Compound  Case  Method  E_B(Mo 3d5/2) (E_F = 0, calibrated to one experimental line) [eV]  Mo 3d5/2 core-level shift with respect to the substrate line [eV]  Mo 3d5/2 XPS shift due to initial-state effects, measured from the substrate's own peak [eV]  Final-state component of the Mo 3d5/2 CLS (referenced to the substrate line) [eV]
bare Mo(110) surface  surface Mo atom (bonded to 10 Mo, and to 2 N of the adsorbate; level with the adsorbate-free surface's top heavy atom; one of 2 alike) beside intact adsorbed N2, at a coverage of 0.89/nm²  r2SCAN ΔSCF on r2SCAN+rVV10 geometries  227.94  0.04  0.21  -0.17